Crystal  Symmetry  Method  Result
Sc2CBr2  R-3m  optB86b-vdW  energy relative to the most stable decomposition products 143 meV atom⁻¹
KLaCu2Sb2  P-3m1  r2SCAN meta-GGA  energy relative to the most stable decomposition products 2 meV atom⁻¹; DOS(EF) 0.17 per eV per atom
CaYSi4N7  P63  r2SCAN meta-GGA  energy relative to the most stable decomposition products 41 meV atom⁻¹
InTiSeBr5  P2  r2SCAN+rVV10  energy relative to the most stable decomposition products 40 meV atom⁻¹
PbAs2O6  P6_3/mcm  r2SCAN meta-GGA  energy relative to the most stable decomposition products -67 meV atom⁻¹
Al4C3  Fd-3m  r2SCAN meta-GGA  energy relative to the most stable decomposition products 14 meV atom⁻¹
CuAlTe2  Cmmm  r2SCAN meta-GGA  energy relative to the most stable decomposition products 60 meV atom⁻¹
PrCo2Ga5  Immm  r2SCAN meta-GGA  energy relative to the most stable decomposition products 38 meV atom⁻¹
Na4BaO3  R-3  r2SCAN meta-GGA  energy relative to the most stable decomposition products 51 meV atom⁻¹
HfZrO2(TeO3)2  P21  r2SCAN+D4  energy relative to the most stable decomposition products 39 meV atom⁻¹
AlSi38BC38N2  Pm  r2SCAN meta-GGA  energy relative to the most stable decomposition products 34 meV atom⁻¹
Li2TiN2  P-3m1  r2SCAN meta-GGA  energy relative to the most stable decomposition products 22 meV atom⁻¹
ZnSnCl6  P312  r2SCAN+rVV10  energy relative to the most stable decomposition products 59 meV atom⁻¹
ZrReGe  P-62m  r2SCAN meta-GGA  energy relative to the most stable decomposition products -40 meV atom⁻¹; DOS(EF) 0.25 per eV per atom
Tm2Ge2O7  C2/m  r2SCAN meta-GGA  energy relative to the most stable decomposition products 32 meV atom⁻¹
Zr4Cu7Al4  P-43m  r2SCAN meta-GGA  energy relative to the most stable decomposition products 31 meV atom⁻¹; DOS(EF) 0.34 per eV per atom